[SevenNet-l3i5 (machine-learned potential)] Cr1 Rh5 (Cmmm): formation energy = -0.08 eV per atom
[HISS] Ba1 Cl4 Pd1 (Pbcn), (010) surface, 18.6 Å thick film: CBM depth below vacuum = 3.60 eV
[DFT (r2SCAN)] Ba9 In4 N1 (P-1), neutral In monovacancy (V_In), 28-atom cell, μ_i = μ_i(pure element): E_form = 1.18 eV
[MS2] Mg2Ga (P63/mmc), (0001) surface, 7.2 Å film: work function φ = 3.82 eV
[DFT (r2SCAN)] Al11 Cu6 Ga1 Ir6 (Cm), distant pair: minimum distance between the two gallium atoms = 4.757 angstrom
[DFT (r2SCAN)] Sr2Pd3InSn4 (P-4m2), neutral Pd-on-Sn antisite (site 3 of 3), 30-atom cell: density of states within about 0.4 eV of the Fermi energy = 0.439 states/eV per atom
[DFT-PBEsol] InRhO3 (Pnma), (001) surface, 5.3 Å film (remark: doubtful: the gap is so narrow that the bands may be crossed or inverted): calculated minimum direct band gap = 0.099 eV
[DFT-PBEsol] Al1 Pt8 (I4/mmm): c33 = 345.9 GPa, c44 = 110.4 GPa, ν_H = 0.357, isotropic aggregate V_P = 4.428 km s⁻¹, shear sound speed (polycrystalline) = 2.086 km s⁻¹, elastic-constant Debye temperature T_D = 284.6 K
[DFT-PBEsol] C2 Co1 La1 (Amm2): formation energy = -0.32 eV per atom
[r2SCAN+SOC] ordered ZrSi1.25Ge0.75 (Cm): cell volume per atom = 17.3 Å^3/atom
[DFT (r2SCAN)] Au1 Cu4 Hf1 (F-43m), neutral Cu monovacancy (V_Cu), 24-atom supercell: mean radial shift ⟨Δr⟩ of the defect's first neighbours (negative if inward) = -0.074 angstrom, displacement d_max of the most displaced host atom = 0.084 angstrom
[DFT (r2SCAN)] ordered ZnS0.75Se0.25 (Pmc21), Ga-for-Zn substitution (Ga_Zn) (site 2 of 4), 1-in-16 replacement (remark: doubtful: the moment doesn't fit the electron count, so bands are partly filled on this k-mesh): net spin magnetization integrated over the cell = 0.556 Bohr magnetons, max. atomic spin moment m_s = 0.154 Bohr magnetons
[DFT-PBEsol] Ag1 Cu3 Pt6 Ti2 (Cm): isotropic aggregate V_P = 4.729 km s⁻¹, shear sound speed (polycrystalline) = 2.410 km s⁻¹, elastic-constant Debye temperature T_D = 332.3 K
[hybrid DFT (HSE06)] ordered Ga0.75Al0.25P (P-1), neutral P self-interstitial (P_i), 32-atom supercell: calculated energy separation between the highest filled and lowest empty states = 0.061 eV, net spin magnetization integrated over the cell = 1 Bohr magnetons, max. atomic spin moment m_s = 0.270 Bohr magnetons
[DFT-PBEsol] Sc3P2 (Pnma), (010) surface, 3.7 Å film: work function φ = 3.14 eV
[AM05] Ti2InN MAX phase: density of states within about 0.4 eV of the Fermi energy = 0.535 states/eV per atom
[PBEsol+SOC] Ga1 Sc1 Y1 (P4/nmm), Sm-for-Y substitution (Sm_Y), 1-in-8 replacement: max. atomic spin moment m_s = 5.471 Bohr magnetons, largest single-atom μ_orb (magnitude) = 2.092 Bohr magnetons
[OFR2] In8P7Sb (R3m): calculated energy separation between the highest filled and lowest empty states = 0.000 eV
[DFT-PBEsol] Ca2 H4 Pd1 (I4/mmm): bulk modulus B = 53 GPa
[DFT-PBEsol] Mg4Au3Bi (R-3m), neutral C interstitial, 32-atom cell: density of states within about 0.4 eV of the Fermi energy = 0.261 states/eV per atom
[DFT-PBEsol] Pd4 Pt1 Rh1 (C2/m): density of states within about 0.4 eV of the Fermi energy = 1.802 states/eV per atom, Voigt–Reuss–Hill shear modulus = 59.79 GPa, VRH Young's modulus = 165.0 GPa, ν_H = 0.380, isotropic aggregate V_P = 4.729 km s⁻¹, shear sound speed (polycrystalline) = 2.081 km s⁻¹
[BLYP+D3] ordered Zn1.5Hg0.5GeTe4 (C2) (remark: doubtful: the gap is so narrow that the bands may be inverted): directional harmonic mean hole mass ⟨1/m_h*⟩⁻¹ = 0.120 mₑ
[HSE06+D3(BJ)] N1 O9 V4 (P1), near configuration (remark: doubtful: it includes the strain energy of another functional's geometry): pairwise interaction energy ΔE_int (positive = repulsive) = -0.278 eV
[DFT-PBEsol] KH4MnO2Cl3 (P-1): calculated largest energy gap near the Fermi level = 2.103 eV, calculated energy separation between the highest filled and lowest empty states = 2.103 eV
[r2SCAN+rVV10] Bi2 Ge1 Te4 (R-3m), Cd-for-Bi substitution (Cd_Bi), 1-in-8 replacement: length of lattice vector a = 4.306 angstrom, c-axis lattice parameter = 41.54 angstrom, avg. dopant–NN distance (6 neighbors) = 3.081 angstrom, per-atom volume change ΔV/V_0 = -2.410 %
[DFT (r2SCAN)] Ag4 In2 Zn1 (C2/m): min. internuclear distance = 2.664 angstrom
[hybrid DFT (HSE06)] NaLiCuF6 (P312), (11-20) surface, 5.0 Å film: IP = 10.35 eV
[HISS] Au2 N1 Sr4 (I4/mmm): calculated energy band gap = 0.00 eV
[DFT (r2SCAN)] Ag1 Mg1 Pd1 Pt1 (Pmmm), neutral Pd-on-Pt antisite (Pd_Pt), 32-atom supercell: density of states within about 0.4 eV of the Fermi energy = 0.354 states/eV per atom
[hybrid DFT (HSE06)] Au1 Ge1 Zn1 (F-43m), Ag-for-Au substitution (Ag_Au), 1-in-8 replacement: ΔE_sub = 0.84 eV
[r2SCAN+SOC] Bi1 Ga1 Zn1 (F-43m), neutral interstitial H atom (H_i), 24-atom supercell: calculated energy separation between the highest filled and lowest empty states = 0.000 eV
[DFT (r2SCAN)] Ba2 Ni1 O6 Sb1 (Fm-3m), Sn-for-Sb substitution (Sn_Sb), 1-in-4 replacement: density of states within about 0.4 eV of the Fermi energy = 0.188 states/eV per atom